[r2SCAN+rVV10] Ir₇SnCuBi₄Se₁₁ (R3): modulus of rigidity (G) = 73 GPa, Young's modulus (Y) = 185 GPa
[r2SCAN] VAlBe₂O₆ (C2): modulus of rigidity (G) = 120 GPa, Young's modulus (Y) = 298 GPa
[r2SCAN] WTa₇ (Pm-3): modulus of rigidity (G) = 52 GPa, Young's modulus (Y) = 145 GPa
[PBEsol] Ni2GaAs (Pmmn): modulus of rigidity (G) = 51 GPa, Young's modulus (Y) = 136 GPa
[r2SCAN+U] Be₄Cu₂O₅ (C2): modulus of rigidity (G) = 87 GPa, Young's modulus (Y) = 223 GPa
[r2SCAN] CoOs2As4P2 (P-1): modulus of rigidity (G) = 134 GPa, Young's modulus (Y) = 320 GPa
[r2SCAN+rVV10] Al₉Sb₇Te₃ (Cm): modulus of rigidity (G) = 24 GPa, Young's modulus (Y) = 60 GPa
[r2SCAN] IrPt3Cu4As (Amm2): modulus of rigidity (G) = 58 GPa, Young's modulus (Y) = 158 GPa
[r2SCAN+rVV10] Ca₃GeTe₄ (R3m): modulus of rigidity (G) = 23 GPa, Young's modulus (Y) = 57 GPa
[r2SCAN] YB₄ (P4/mbm): modulus of rigidity (G) = 149 GPa, Young's modulus (Y) = 352 GPa [experiment: Young's modulus 350 GPa]
[r2SCAN] Cu2Te (Pmmn): modulus of rigidity (G) = 17 GPa, Young's modulus (Y) = 44 GPa
[r2SCAN] AlInF₆ (R-3): modulus of rigidity (G) = 38 GPa, Young's modulus (Y) = 80 GPa